When HfPtAu2 (P4/mmm) is calculated with vdW-DF2 (remark: doubtful: it relaxed to a cell whose proportions differ from the given one's by over 8%), the elastic constant C44 is 9.98 GPa.
When Ta5Mo3 (P4/mmm) is calculated with EAM (force field), the elastic constant C44 is 94.23 GPa, the Poisson's ratio (Hill average) is 0.329, the longitudinal speed of sound in a polycrystal is 4.675 km/s, the transverse speed of sound in a polycrystal is 2.361 km/s and the elastic Debye temperature is 306.3 K.
We ran PET-OMAD-S (machine-learned potential) on Be2Zn2Se3Te (R3m) and found that its elastic constant C44 is 28.66 GPa, its Poisson's ratio (Hill average) is 0.287, its longitudinal speed of sound in a polycrystal is 4.543 km/s, its transverse speed of sound in a polycrystal is 2.483 km/s and its elastic Debye temperature is 299.2 K.
We ran SevenNet-l3i5 (machine-learned potential) on TaSiC2 (P63mc) and found that its elastic constant C44 is 43.55 GPa, its Poisson's ratio (Hill average) is 0.337, its longitudinal speed of sound in a polycrystal is 5.919 km/s, its transverse speed of sound in a polycrystal is 2.938 km/s and its elastic Debye temperature is 423.5 K.